With DFT-HSE06, we obtain for a dangling bond of Si3≡C• type near the SiO2 interface with both polar faces of 4H-SiC (model 3) (0.7 Å into the 4H-SiC from interface 2, the C face, (000-1), of 4H-SiC against SiO2, total charge +1, reaction: C-H → bare C + H in a nearby bond) (remark: one path at one site in one model; the bonds that change differ from those named; this method missed its lab check) an energy of the initial state relative to the neutral passivated site alone and a hole at the valence edge of 4H-SiC of 0.06 eV and an energy of the transition state relative to the neutral passivated site alone and a hole at the valence edge of 4H-SiC of 3.23 eV.